Simulation summary

Formula; Space group; Theory; Result
lithium thioantimonite; Pna21, #33; DFT (r2SCAN); "avg. Bader vol. (Li) 3.8 Å^3; avg. Bader vol. (Sb) 25.1 Å^3; avg. Bader vol. (S) 33.8 Å^3"
Ho2Sn2O7; Fd-3m; DFT (r2SCAN); "avg. Bader vol. (Ho) 13.1 Å^3; avg. Bader vol. (Sn) 9.9 Å^3; avg. Bader vol. (O) 13.2 Å^3"
ZrSnBi; P4/nmm; r2SCAN+rVV10; "avg. Bader vol. (Zr) 16.6 Å^3; avg. Bader vol. (Sn) 25.4 Å^3; avg. Bader vol. (Bi) 32.3 Å^3"
Ir7Zn5B3; Pmma, #51; DFT (r2SCAN); "avg. Bader vol. (Ir) 16.8 Å^3; avg. Bader vol. (Zn) 10.3 Å^3; avg. Bader vol. (B) 6.0 Å^3"
Y2HfO5; P21/c, #14; DFT (r2SCAN); "avg. Bader vol. (Y) 12.3 Å^3; avg. Bader vol. (Hf) 11.2 Å^3; avg. Bader vol. (O) 14.0 Å^3"
Sc3Ir4Zn; P4/mmm; DFT (r2SCAN); "avg. Bader vol. (Sc) 9.3 Å^3; avg. Bader vol. (Ir) 22.0 Å^3; avg. Bader vol. (Zn) 10.4 Å^3"
DyNi10Si2; P4/nmm; DFT (r2SCAN); "avg. Bader vol. (Dy) 14.2 Å^3; avg. Bader vol. (Ni) 11.6 Å^3; avg. Bader vol. (Si) 10.9 Å^3"
Y2Ta2GeSi; P4mm; DFT (r2SCAN); "avg. Bader vol. (Y) 17.3 Å^3; avg. Bader vol. (Ta) 18.1 Å^3; avg. Bader vol. (Ge) 27.5 Å^3; avg. Bader vol. (Si) 27.1 Å^3"
RuB2-type osmium diboride; -; DFT (r2SCAN); "avg. Bader vol. (Os) 14.0 Å^3; avg. Bader vol. (B) 6.7 Å^3"
La3GeS2; P-3m1; r2SCAN+rVV10; "avg. Bader vol. (La) 23.2 Å^3; avg. Bader vol. (Ge) 34.6 Å^3; avg. Bader vol. (S) 29.7 Å^3"
Sr4Pd5P5; Cmcm; DFT (r2SCAN); "avg. Bader vol. (Sr) 17.8 Å^3; avg. Bader vol. (Pd) 21.2 Å^3; avg. Bader vol. (P) 21.4 Å^3"
cubic Laves phase SrPd2; Fd-3m; DFT (r2SCAN); "avg. Bader vol. (Sr) 17.8 Å^3; avg. Bader vol. (Pd) 21.4 Å^3"
RaSrBiAt; R3m, #160; r2SCAN+rVV10; "avg. Bader vol. (Ra) 36.8 Å^3; avg. Bader vol. (Sr) 23.1 Å^3; avg. Bader vol. (Bi) 63.0 Å^3; avg. Bader vol. (At) 63.3 Å^3"
ScPd4Sb; C2/m, #12; DFT (r2SCAN); "avg. Bader vol. (Sc) 10.1 Å^3; avg. Bader vol. (Pd) 17.6 Å^3; avg. Bader vol. (Sb) 18.6 Å^3"
Ta4Cr; I4/m; DFT (r2SCAN); "avg. Bader vol. (Ta) 17.6 Å^3; avg. Bader vol. (Cr) 13.7 Å^3"
Ca3CeV4O12; Pm, #6; r2SCAN+U; "avg. Bader vol. (Ca) 11.3 Å^3; avg. Bader vol. (Ce) 15.9 Å^3; avg. Bader vol. (V) 6.9 Å^3; avg. Bader vol. (O) 12.0 Å^3"